Compound & Symmetry & Method & Result \\
\hline
Al3RuY3 & C2/m & r2SCAN & unscreened plasma energy of free electrons 2.73 eV; least unscreened plasma energy over polarisations 1.66 eV; lowest plasmon 14.07 eV; plasmonic quality −ε1/ε2 at 633 nm 0.10; sunlight absorbed by an opaque piece 42 %; daylight through a 10 nm film 30 % \\
C10H12FeN6O2PdS4 & P-1 & r2SCAN+rVV10 & mean electron effective mass 0.82 m_e \\
Sn4Au2Ni & C2/m & r2SCAN & elastic constant (C46) 23.9 GPa \\
YSe3 & Cmcm & r2SCAN+rVV10 & electrons per atom (filled shells, Y 4d) 1.9; electrons per atom (filled shells, Se 4p) 4.3; band centre from the Fermi level (filled shells, Se 4p) -2.88 eV \\